Calculated properties

Compound & Case & Functional & Remark & Result \\
\hline
clean (110) facet of W & reaction HfCp(NMe2)3 → Hf(C5H5)(NMe2)2* + NMe2* (HfCp(NMe2)3 = (cyclopentadienyl)tris(dimethylamido)hafnium) at a full inhibitor layer of hexanethiol (bound by HexSH → C6H13S* + ½ H2; 6.1 per nm²), in-plane cell area 1.48 nm², pressure of the gas 10 Pa & transition-state theory on optB88-vdW//r²SCAN+rVV10 & not checked against measurements; a structure isn't fully relaxed; a surface atom is drawn up, over an unknown barrier; from a constrained structure, not a true saddle; the final products' energy is unknown; with estimated vibrations & base-10 logarithm of the per-site net rate in s⁻¹ at 150 °C, assuming no competing reactions -122.1; base-10 logarithm of the per-site net rate in s⁻¹ at 250 °C, assuming no competing reactions -100.1; base-10 logarithm of the per-site net rate in s⁻¹ at 350 °C, assuming no competing reactions -85.2 \\
OH-terminated amorphous Al2O3 (7.2 OH nm⁻²) & reaction O-H* + IiPr → O* and (IiPr·H)* (IiPr = 1,3-diisopropylimidazol-2-ylidene), in-plane cell area 2.22 nm², pressure of the gas 10 Pa & transition-state theory on ωB97M-V//r²SCAN+rVV10 & r2SCAN+rVV10 missed its lab check on sticking probabilities; no saddle was found; one patch of a glass that a learned potential made; the path is probably at a poor site; the product can fall back, so it assumes a further step that takes 1 s; the slab has a lower form & base-10 logarithm of the per-site net rate in s⁻¹ at 150 °C, assuming no competing reactions -2.6; base-10 logarithm of the per-site net rate in s⁻¹ at 250 °C, assuming no competing reactions -2.0; base-10 logarithm of the per-site net rate in s⁻¹ at 350 °C, assuming no competing reactions -1.6; base-10 logarithm of the per-site net rate in s⁻¹ at 450 °C, assuming no competing reactions -2.2 \\
clean (110) facet of Mo & reaction [C4H10O3P]* + Mo(PhEt)2 → [C4H10O3P]Mo(PhEt)* + PhEt (Mo(PhEt)2 = bis(ethylbenzene)molybdenum) at a full inhibitor layer of butylphosphonic acid (bound by BuPO3H2 → PC4H10O3* + ½ H2; 5.9 per nm²), in-plane cell area 1.54 nm², pressure of the gas 10 Pa & transition-state theory on r²SCAN+rVV10 & not checked against measurements; a structure isn't fully relaxed; from a constrained structure, not a true saddle; the final products' energy is unknown; with estimated vibrations & base-10 logarithm of the per-site net rate in s⁻¹ at 150 °C, assuming no competing reactions -85.4; base-10 logarithm of the per-site net rate in s⁻¹ at 250 °C, assuming no competing reactions -69.5; base-10 logarithm of the per-site net rate in s⁻¹ at 350 °C, assuming no competing reactions -58.7 \\
(101) surface of α-cristobalite SiO2 with 4.9 Si–H bonds per nm² & reaction Si-H* + BuSH → Si-SBu* + H2 (BuSH = butanethiol), in-plane cell area 1.63 nm², pressure of the gas 10 Pa & transition-state theory on HSE06-D3(BJ)//r²SCAN+rVV10 & r2SCAN+rVV10 missed its lab check on sticking probabilities & base-10 logarithm of the per-site net rate in s⁻¹ at 150 °C, assuming no competing reactions -19.0; base-10 logarithm of the per-site net rate in s⁻¹ at 250 °C, assuming no competing reactions -15.5; base-10 logarithm of the per-site net rate in s⁻¹ at 350 °C, assuming no competing reactions -13.2; base-10 logarithm of the per-site net rate in s⁻¹ at 450 °C, assuming no competing reactions -11.4 \\